Calculated properties

YbAu3 in Pmmn / PBEsol (remark: doubtful) / average DOS within approximately ±0.2 eV of the Fermi level: 2.464 states/eV per atom
V4CrIr5(110) surface in P4/mmm, 7.6 Å thick layer / r2SCAN / average DOS within approximately ±0.2 eV of the Fermi level: 1.151 states/eV per atom
LaVN2(10-10) surface in P3121, 11.2 Å thick layer / LDA / average DOS within approximately ±0.2 eV of the Fermi level: 0.888 states/eV per atom / largest single-site spin moment (m_max): 0.000 Bohr magnetons
Y3PtZn2(11-20) surface in P-3m1, 9.8 Å thick layer / r2SCAN / average DOS within approximately ±0.2 eV of the Fermi level: 0.613 states/eV per atom